Calculated properties

Cs2K3AuO2Te (P-4m2), on the lattice of K3Rb2AuO2Te by r²SCAN+D3(BJ)-ATM (remark: doubtful) => hole conductivity effective mass (directional harmonic mean) 1.483 m₀
tetragonal PbSnTe2 (P4/mmm, #123) by r²SCAN => theoretical energy gap 0.22 eV
tetragonal SiS2 (I4/mcm, #140) by HSE06+D3(BJ) => theoretical energy gap 3.85 eV
trigonal TiTa2Nb6 (P-31m, #162) by SevenNet-0 (machine-learned potential) => lowest ω_opt(Γ) (< 0 if imaginary) 58.83 cm-1
tetragonal PdAl2F5 (P4/mmm, #123), in the unit cell of PdTl2F5 by vdW-DF-cx => DOS near EF (about ±0.2 eV) 0.070 states/eV per atom
Hf4SnS9Se (P3m1), at 4 GPa by MS2 => theoretical Eg^dir 1.513 eV
trigonal RaSr2Pb6As6 (P-31m, #162) by PET-MAD-S 1.6 (machine-learned potential) => enthalpy of formation -0.51 eV/atom
tetragonal SNF (P-421c, #114), at a pressure of 3 GPa by r²SCAN+D3(BJ) => theoretical energy gap 3.63 eV
orthorhombic TiAg6Al (Pmm2, #25) by r²SCAN => DOS near EF (about ±0.2 eV) 0.401 states/eV per atom, spin polarisation near the Fermi level 23.54 %, highest spin magnetic moment among all atomic sites 0.757 μ_B
hexagonal Hf6CoS2 (P-62m, #189) by GGA-PBEsol (remark: without LO-TO splitting) => maximum zone-center phonon frequency (no LO-TO splitting) 262 cm-1
stannite Cu2CdSnS4, ε_[100] = +1%, uniaxial by MS0 => strain energy 0.229 meV atom⁻¹, longitudinal stress in uniaxial tension (+) or compression (−) 0.565 GPa
rhombohedral NiAu (R-3m, #166) by r²SCAN (remark: doubtful) => volume per atom 14.3 Å³/atom
rhombohedral Ba3Cr2O8 (R-3m, #166) by r²SCAN+SOC => magnetic moment 0.15 μ_B/atom
monoclinic Rb4Mn2O5 (C2/c, #15) by PBE+U => volume per atom 21.2 Å³/atom
rhombohedral InSc2Al4N7 (R3m, #160), under biaxial strain of +2% in the (0001) plane, other dimensions fixed by HSE06 => theoretical Eg^dir 2.641 eV
monoclinic SBr3 (Cm, #8) by PET-OMAD-S+D3(BJ) (machine-learned potential) => volume per atom 26.2 Å³/atom
orthorhombic Ni2Cu3 (Immm, #71) by SevenNet-l3i5 (machine-learned potential) => lowest ω_opt(Γ) (< 0 if imaginary) 87.96 cm-1
KBe2BO3H2 (R32) by SevenNet-l3i5 (machine-learned potential) (remark: doubtful: it relaxed to a cell whose proportions differ from the given one's by over 8%) => lowest ω_opt(Γ) (< 0 if imaginary) 76.59 cm-1
tetragonal FeSn5 (I4/mcm, #140) by r²SCAN => compression modulus 57 GPa
orthorhombic Al4CO4 (Cmc21, #36), +4.5% [010]/[100] shear strain by LAK (remark: doubtful) => hole conductivity effective mass (directional harmonic mean) 5.266 m₀
monoclinic Pd7Li3 (C2/m, #12), in the unit cell of Ni7Li3 by LDA (remark: doubtful: a control may not isolate what it is meant to, or may not be quite as described) => DOS near EF (about ±0.2 eV) 0.625 states/eV per atom
tetragonal ZnAc2O4 (I4/mmm, #139) by SevenNet-0 (machine-learned potential) => volume per atom 15.1 Å³/atom
trigonal CaBAsO5 (P3121, #152) by HSE12s => theoretical Eg^dir 5.679 eV
Ge3Sn3C4 (R3m) by GGA-PBEsol => volume per atom 16.1 Å³/atom
rock-salt CaO (Fm-3m) by HSE12 => me* 0.54 m₀; vs observed: CaO (phase not stated): electron mass = 0.68 m_e (700 to 800 K, polaron, Hall mobility)
tetragonal Fe3Co4Ge (P4/mmm, #123) by PBEsol+SOC => magnetic moment 1.77 μ_B/atom
monoclinic Fe5Co3NiPd (Cm, #8), ε_[010] = +1.5%, uniaxial by GGA-PBEsol => magnetic moment 1.98 μ_B/atom
rhombohedral LiAlSe2 (R3m, #160) by r²SCAN => enthalpy of formation -1.14 eV/atom
monoclinic Ca2GeO4 (P21/c, #14) by GGA-PBEsol => enthalpy of formation -2.64 eV/atom
tetragonal Fe4Ni (I4/m, #87) by OFR2 (remark: doubtful: the average over energy may be far from the value at the Fermi level itself, and can even change the other way) => DOS near EF (about ±0.2 eV) 0.790 states/eV per atom
tetragonal Sr2FeTaO6 (P4/mmm, #123) by LDA (remark: doubtful: it includes the strain energy of another functional's geometry) => enthalpy of formation -3.09 eV/atom
tetragonal RuNi2Ga (P4/mmm, #123) by r²SCAN (remark: doubtful) => volume per atom 12.2 Å³/atom